an isolated pair of neutral Be and N atoms, lowest electronic state found, relative to the separate atoms; scalar-relativistic MP2 (remark: not checked against measurements); pair potential V(r) at r = 0.05 Å 5947.0 eV; pair potential V(r) at r = 0.07 Å 3829.7 eV; pair potential V(r) at r = 0.1 Å 2328.9 eV; pair potential V(r) at r = 0.125 Å 1667.2 eV; pair potential V(r) at r = 0.15 Å 1243.5 eV; pair potential V(r) at r = 0.2 Å 742.5 eV
overlayer of SiCl on Si-terminated TiSi(210) (b < c < a setting), 0.97 nm² cell; rev-vdW-DF2 (remark: at best metastable in rev-vdW-DF2); WF at 11.3 per nm² 5.43 eV; Bader net charge per adsorbed species (mean) at 11.3/nm² -0.18 e
gas-phase reaction BeI2⁻ → BeI + I⁻; ωB97M-V//ωB97X-D3(BJ) (remark: not checked against measurements); reaction energy for dissociation at 0 K 1.70 eV
dissociation of HCO* into CO* and H* on Si-terminated hexagonal MoSi2(10-11); rev-vdW-DF2 (remark: not checked against measurements); ΔE_rxn (species adsorbed separately) -0.05 eV
O_i defect in amorphous In-Ga-Zn oxide, cation ratio In:Ga:Zn = 1:2:1, at a site where it rests at charge 0 as a peroxide ion, with O bonded to In at 2.14 Å, In at 2.20 Å, and O bonded to Zn at 2.01 Å, Zn at 2.21 Å, In at 2.25 Å; DD-PBE0 (remark: a learned potential made the glass; not checked against measurements, and a related check on crystals missed; one site in one model); trap depth E_c − E_t (0/2-) 1.26 eV; trap level E_t − E_v (0/2-) 2.58 eV
reaction Ru(CH2CHCH2)2(cod)* → Ru(CH2CHCH2)(CH2CHCH)(cod)* + H* on Ru(0001), cod: 1,5-cyclooctadiene; rev-vdW-DF2 (remark: it probably has a faster way to split); length of the breaking C-H bond in the transition state 1.54 Å; magnitude of the TS imaginary frequency with the slab atoms held fixed 817 cm⁻¹; net Bader charge of the adsorbate at the transition state -0.19 e; zero-point energy correction to the forward activation energy -0.13 eV
aqueous conversion of [HfCl5(H2O)]⁻ (octahedral, singlet) to [HfCl5(H2O)2]⁻ (pentagonal bipyramidal, singlet), balanced by liquid water; LC-ωPBE-D3(BJ)/SMD//B3LYP-D4 with no outer waters (remark: not checked against measurements); Gibbs energy change under standard-state conditions at 25 °C 26.9 kJ/mol
wurtzite Al0.83Sc0.17N containing 4.17 at.% gadolinium relative to total cations, stress-free, one quasi-random Al38Sc8Gd2N48 cell, single domain; DFT (PBEsol) (remark: not checked against measurements); piezoelectric stress constant e33 2.01 C m⁻²; piezoelectric stress constant e31 -0.70 C m⁻²; piezoelectric stress constant e15 -0.33 C m⁻²; piezoelectric modulus e31,f of a laterally clamped film -1.68 C m⁻²
process MoF2Cl2(g) + e⁻ → MoFCl2(g) + F⁺(g) + 2e⁻; B2GP-PLYP-D3(BJ)//ωB97X-D3(BJ) (remark: not checked against measurements); 0 K thermochemical threshold energy 21.98 eV
(110)-oriented silicon in which every top surface atom carries one H atom, etch step (*Si)(*SiH)2SiH + HF(g) + HF(g) → (*Si)(*SiH)2SiF + HF(g) + H2(g) (HF replacing H, with a second HF as the proton's relay), 1.25 nm² cell; transition-state theory on rev-vdW-DF2//r2SCAN+rVV10 (remark: r2SCAN+rVV10 missed its lab check on barriers); log base 10 of the per-second reaction rate constant of the adsorbed species at 25 °C -6.3; log base 10 of the per-second reaction rate constant of the adsorbed species at 250 °C 1.1; log base 10 of the per-second reaction rate constant of the adsorbed species at 600 °C 5.0
interstitial O in amorphous InGaZnO4 of low density (4.75 g/cm³), at a site where it rests at charge 0 as a peroxide ion, with O bonded to Zn at 2.01 Å, In at 2.25 Å, and O bonded to Ga at 1.90 Å, In at 2.27 Å, Fermi level at the conduction band minimum, against ½O2; r2SCAN meta-GGA (remark: a learned potential made the glass; not checked against measurements, and a related check on crystals missed; one site in one model); energy of formation for charge state 0 0.55 eV; energy of formation for charge state -2 -1.17 eV
amorphous In-Zn oxide (In:Zn = 1:2), In atom (neighbours O at 2.05, 2.13, 2.15, 2.15 and 2.20 Å; nearest metal Zn at 2.93 Å; 3.23 Å from the defect) at an O vacancy holding two H (charge +1; as two H on metals; the missing O was bonded to 1 In and 3 Zn; nearest metals Zn at 1.7 Å, In at 1.9 Å, Zn at 2.2 Å, Zn at 2.7 Å and In at 3.2 Å); LAK on r2SCAN geometries (remark: a learned potential made the glass; this form is never the stable one in HSE06); s-like net spin within the atom's PAW radius -0.001 electrons; p-electron spin moment of the atom within its PAW sphere -0.001 electrons; on-site d spin population (PAW sphere) 0.000 electrons
hydroxylated α-quartz SiO2(0001) (9.7 geminal silanols/nm²), ordered monolayer of the silanetriol C8H20O3Si (O-H* + R-Si(OH)3 → O-Si(OH)2R* + H2O, R = octyl); rev-vdW-DF2 (remark: not checked against measurements; the silanes aren't cross-linked; a small difference, which magnifies errors); energy change per molecule added on taking the packing density from 3.25 to 4.87 per nm² (negative if energy is released) -0.9 eV
Co_Se in free-standing monolayer 2H-MoSe2; r2SCAN+rVV10 (remark: a lower bound, as the guest's own compounds aren't counted; not checked against measurements); uncharged-defect formation energy (Mo-rich, μ_Co from bulk hcp Co) 2.88 eV; uncharged-defect formation energy (Se-rich, μ_Co from bulk hcp Co) 3.90 eV
gas-phase reaction W(nPr)Cl5 → WCl5 + nPr; a collision-limit estimate on r2SCAN-D4//PBE0-D3(BJ) (remark: not checked against measurements; spin-orbit coupling is treated only roughly; at the collision or kT/h limit); log10 k_∞ (s⁻¹), upper bound, 400 °C 13.1
monoclinic Ga2O3, Fe on the Ga site (FeGa), octahedral Ga site, neutral, 5 unpaired electrons, 1e20 defects/cm³, 300 K, relaxation-time approximation; HSE06 (partly with r2SCAN force constants) + T-matrix and Boltzmann transport (remark: the same calculation in r2SCAN missed its lab check; leaves out scattering by the defect's spin or reorientation; the change in the bonds probably reaches beyond the atoms calculated); phonon frequency at 50% thermal conductivity accumulation 2.3 THz; cutoff phonon mean free path for 50% accumulation of κ_lat 75 nm
diamond (C), La on a lattice site (LaC), charge +1, no free-carrier scattering; HSE06 (partly with r2SCAN force constants) + T-matrix and Boltzmann transport (remark: the same calculation in r2SCAN missed its lab check on dopants that give free carriers; rough, as it's largely extrapolated to long waves; from a small supercell, whose images affect the defect strongly); lattice thermal conductivity (LTC) with 1 × 10^21 defects/cm^3 at T = 300 K 98.6 W/mK
the gas-phase reaction BH2(NEtMe) → BH2(NHMe) + C2H4; transition-state theory on r2SCAN-D4//PBE0-D3(BJ) (remark: not checked against measurements); base-10 logarithm of the high-pressure limiting rate constant (in s⁻¹) at 200 °C -23.8; base-10 logarithm of the high-pressure limiting rate constant (in s⁻¹) at 300 °C -17.2; base-10 logarithm of the high-pressure limiting rate constant (in s⁻¹) at 400 °C -12.4
process AsOF(g) + e⁻ → AsF(g) + O⁺(g) + 2e⁻; r2SCAN-D4//ωB97X-D3(BJ) (remark: not checked against measurements); 0 K thermochemical threshold energy 19.22 eV
α-PbO2-type TiO2 with 3 Ge for Ti in 8 formula units, one quasi-random cell, stress-free, space group P1; HSE06 on r2SCAN+rVV10 geometries (remark: not checked against measurements; the α-PbO2-type cell's phonons weren't tested); computed band gap E_g 4.04 eV
sapphire (Al2O3), Mo on the Al site (MoAl), charge +3, no free-carrier scattering, 1e20 defects/cm³, 300 K, relaxation-time approximation; HSE06 (partly with r2SCAN force constants) + T-matrix and Boltzmann transport (remark: the same calculation in r2SCAN missed its lab check on dopants that give free carriers; the defect's scattering is probably a little low; may not be converged in the phonon mesh); phonon frequency at 50% thermal conductivity accumulation 3.9 THz; cutoff phonon mean free path for 50% accumulation of κ_lat 43 nm
fcc Cu Σ3(112)[1-10] symmetrical tilt grain boundary with N solute, one solute atom per 0.63 nm²; r2SCAN meta-GGA (remark: this method missed its lab check); segregation energy from interstitial solution in bulk copper to the energetically most favourable site (negative if bound) -0.39 eV
gas-phase dissociative ionization e⁻ + SiH2Me2 → SiH2Me + CH3⁺ + 2 e⁻; B2GP-PLYP-D3(BJ)//ωB97X-D3(BJ) (remark: not checked against measurements); 0 K thermochemical threshold energy 13.52 eV
amorphous Ga-Zn oxide (Ga:Zn = 1:5), O atom (bonded to 1 Ga and 2 Zn; 2.80 Å from the defect) at interstitial H (charge -1; as H on metal; nearest metals Zn at 1.7 Å, Zn at 1.8 Å, Zn at 2.6 Å, Zn at 3.3 Å and Zn at 3.3 Å); r2SCAN meta-GGA (remark: such values missed their lab check; a learned potential made the glass; usually not the lowest form at this charge); C_Q (e²qQ/h) of ¹⁷O 4.24 MHz; quadrupole asymmetry parameter η 0.86
metal-insulator-metal stack of monoclinic (010) HfO2 with (001) TiN electrodes and an additional oxygen dose of 3.7 × 10¹⁴ atoms/cm², O atom (bonded to 1 Ti at 1.98 Å and 2 Hf at 2.05 to 2.20 Å; 2.0 Å into the monoclinic HfO2(010) from the electrode's outer plane) in a stack; r2SCAN ΔSCF (remark: atoms' shifts narrowly missed their lab check; one small model of the interface; the shift's zero is unsure by a few tenths of an eV); ΔE_B(O 1s) relative to the m-HfO2(010) average taken 3–5.5 Å from the metal electrode -0.47 eV
SiH2(NEt2)2 adsorbed on β-Si3N4(0001) with 6.0 OH and 6.0 NH per nm², coverage 0.67 per nm², intact; r2SCAN+rVV10 (remark: the surface is metastable, as it has a lower form); minimum H-bond length, surface O-H···N (H···acceptor distance) 1.63 Å; largest change in Si–N bond distance upon adsorption 0.051 Å; largest change in C–N bond distance upon adsorption 0.025 Å
amorphous phase of In-Ga-Zn-O with 1:3:6 cation stoichiometry, Zn atom (bonded to 4 O; 3.03 Å from the defect) at an O vacancy (charge 0; the missing O was bonded to 2 Ga and 1 Zn; nearest metals Ga at 1.3 Å, Ga at 1.3 Å, Zn at 3.0 Å, Zn at 3.0 Å and Zn at 3.5 Å); LAK on r2SCAN geometries (remark: such values missed their lab check; a learned potential made the glass; includes a lasting rearrangement of the glass; the sign means little, as η is near 1); ⁶⁷Zn quadrupole coupling constant (C_Q) -16.2 MHz
amorphous phase of In-Ga-Zn-O with 4:2:3 cation stoichiometry, O atom (of a hydroxyl; neighbours In at 2.14 Å (which has 6 O), In at 2.18 Å (6 O), In at 2.22 Å (6 O); H at 1.020 Å; 1.02 Å from the defect) at interstitial H (charge -1; as a hydroxyl; nearest metals Zn at 2.4 Å, Zn at 2.6 Å, Ga at 2.7 Å, In at 2.8 Å and In at 2.8 Å); HSE06 ΔSCF on r2SCAN geometries (remark: a learned potential made the glass; metals trap two of the electrons, and in HSE06 such forms are almost never as stable as charge +1; without the cell's charged background, about 0.2 eV higher per unit of positive charge); ΔE_B(O 1s) with respect to the pristine-film O average 0.92 eV
reaction of H2O with GeHF2(SiH3) in water to give GeHF2(OH) and SiH4, undissociated molecules at 1 mol/L in pure water, no explicit solvent; DLPNO-CCSD(T)/CBS//B3LYP-D4 plus ωB97M-V/SMD solvation (remark: checked against only a few measurements); ΔG_rxn at 25 °C -30.5 kJ/mol
bixbyite In2O3, Ag on the In site (AgIn), charge +2, on the In site with 6 O at 2.18 Å, atom: Ag with 6 O at 2.04 Å, part of the defect; r2SCAN meta-GGA; ground-state q_Bader(Ag) 1.44 e
added tin atom in sp²-hybridized amorphous BN, charge +1, Fermi level at mid-gap, mean over cells' lowest sites; HSE06 on r2SCAN geometries (remark: not checked against measurements; the glass is a bond-switching model; the glass settled further in some cells; charge or spin leaves the guest in some cells; this method may prefer other sites); E_sol vs. isolated Sn atom -2.26 eV
the reaction SiBr3Cl* → SiBr2Cl* + Br* on Si-terminated tetragonal WSi2(112); rev-vdW-DF2; length of the breaking Si-Br bond in the transition state 2.29 Å; magnitude of the TS imaginary frequency with the slab atoms held fixed 77 cm⁻¹; net Bader charge of the adsorbate at the transition state -0.26 e; zero-point energy correction to the forward activation energy -0.02 eV